| Compound | Symmetry | System | Theory | Remark | Result |
|---|---|---|---|---|---|
| YAG (yttrium aluminum garnet) | - | As_Y | HSE06 | a further charge may be stable | highest stable charge 2 e; lowest stable charge 0.00 e |
| zincblende indium(III) arsenide | F-43m | I_As | HSE06 | a further charge may be stable; this method missed its lab check | highest stable charge 2 e; lowest stable charge 0.00 e |
| Si2ON2 | Cmc21 | interstitial Cu | DD-RSH-CAM | a lower state may be missing; the carriers may be the host's own; a charge may not be stable; a further charge may be stable; this method missed its lab check | highest stable charge 3 e |
| zinc-blende GeSi | F-43m | interstitial Li | r2SCAN with HSE06 band edges | a lower state may be missing | highest stable charge 1 e; lowest stable charge 0.00 e |
| 2H-molybdenum ditelluride | - | Ta_Mo | HSE06 | this method missed its lab check | highest stable charge 0.00 e; lowest stable charge -1 e |
| Zn_In defect in a free-standing InSe monolayer | - | - | HSE06 | - | highest stable charge 1 e; lowest stable charge -1 e |
| tetragonal zirconium dioxide | - | Li_i | HSE06 | a lower state may be missing; a further charge may be stable; this method missed its lab check | highest stable charge 1 e; lowest stable charge 0.00 e |
| hexagonal lanthana | P-3m1 | C_i | DD-RSH-CAM | a lower state may be missing; this method missed its lab check | highest stable charge 4 e; lowest stable charge -2 e |
| 3C-SiC | F-43m | Cr on C's site | DD-RSH-CAM | a further charge may be stable; this method missed its lab check | highest stable charge 3 e; lowest stable charge 0.00 e |
| zincblende indium(III) antimonide | F-43m | Cu_i | DD-RSH-CAM | a lower state may be missing; this method missed its lab check | highest stable charge 1 e; lowest stable charge 0.00 e |
| cubic scandia | - | Cl_i | HSE06 | a lower state may be missing; a further charge may be stable; this method missed its lab check | highest stable charge 3 e; lowest stable charge -1 e |
| ZnInGaO4 | R3m | Cd on Ga's site | HSE06 | a further charge may be stable; not checked against measurements | highest stable charge 0.00 e; lowest stable charge -1 e |
| Dy2O3 | Ia-3 | interstitial As | r2SCAN with HSE06 band edges | a lower state may be missing; a further charge may be stable | highest stable charge 5 e; lowest stable charge -3 e |
| rhombohedral bismuth(III) telluride | - | H_i | HSE06 | a lower state may be missing; this method missed its lab check | highest stable charge 1 e; lowest stable charge -1 e |
| CuAu-ordered Ga0.5Al0.5As | P-4m2 | Fe_Ga, ordered alloy | HSE06 | this method missed its lab check | highest stable charge 0.00 e; lowest stable charge -1 e |
| GaAl7N8 | Cm | C on Ga's site, an ordered alloy | HSE06 | this method missed its lab check | highest stable charge 1 e; lowest stable charge -1 e |